Computed values

We ran r2SCAN+rVV10 on ZrSnSeS3 [No. 31] and found that its layer thickness d (between outermost atomic centres) is 3.07 angstrom, its layer strain upon isolation from the bulk is 0.0 %, its center-to-center distance between adjacent layers in the bulk is 6.02 angstrom and its closest interlayer contact distance is 3.67 angstrom.

When YB [No. 63] is calculated with r2SCAN+rVV10, the layer thickness d (between outermost atomic centres) is 3.10 angstrom, the center-to-center distance between adjacent layers in the bulk is 6.46 angstrom and the closest interlayer contact distance is 4.01 angstrom.

When Bi2IrSe4Cl [No. 12] is calculated with r2SCAN+rVV10, the layer thickness d (between outermost atomic centres) is 3.03 angstrom, the center-to-center distance between adjacent layers in the bulk is 4.15 angstrom and the closest interlayer contact distance is 3.29 angstrom.

We ran r2SCAN+rVV10 on KNbOBr2Cl2 [No. 5] and found that its layer thickness d (between outermost atomic centres) is 3.75 angstrom, its center-to-center distance between adjacent layers in the bulk is 6.20 angstrom and its closest interlayer contact distance is 3.73 angstrom.

We ran r2SCAN+rVV10 on La2CdCl8 [No. 12] and found that its layer thickness d (between outermost atomic centres) is 4.01 angstrom, its center-to-center distance between adjacent layers in the bulk is 5.96 angstrom and its closest interlayer contact distance is 3.56 angstrom.

When BaLaRh [R-3m] is calculated with r2SCAN+rVV10, the layer thickness d (between outermost atomic centres) is 3.17 angstrom, the layer strain upon isolation from the bulk is 0.6 %, the center-to-center distance between adjacent layers in the bulk is 7.04 angstrom and the closest interlayer contact distance is 4.27 angstrom.

We ran r2SCAN+U+rVV10 on NiI3 [No. 148] and found that its layer thickness d (between outermost atomic centres) is 3.25 angstrom, its layer strain upon isolation from the bulk is 0.0 %, its center-to-center distance between adjacent layers in the bulk is 6.87 angstrom and its closest interlayer contact distance is 4.23 angstrom.

We ran r2SCAN+rVV10 on NiSbSe4 [No. 10] and found that its layer thickness d (between outermost atomic centres) is 3.07 angstrom, its center-to-center distance between adjacent layers in the bulk is 5.94 angstrom and its closest interlayer contact distance is 3.44 angstrom.

We ran r2SCAN+rVV10 on SbSeF [P3m1] and found that its layer thickness d (between outermost atomic centres) is 2.49 angstrom, its layer strain upon isolation from the bulk is -1.7 %, its center-to-center distance between adjacent layers in the bulk is 4.70 angstrom and its closest interlayer contact distance is 3.29 angstrom.

When CuSeO3 [No. 12] is calculated with r2SCAN+rVV10, the layer thickness d (between outermost atomic centres) is 4.17 angstrom, the center-to-center distance between adjacent layers in the bulk is 6.06 angstrom and the closest interlayer contact distance is 3.13 angstrom.

When SbAsP2 [No. 8] is calculated with r2SCAN+rVV10, the layer thickness d (between outermost atomic centres) is 2.56 angstrom, the center-to-center distance between adjacent layers in the bulk is 5.61 angstrom and the closest interlayer contact distance is 3.65 angstrom.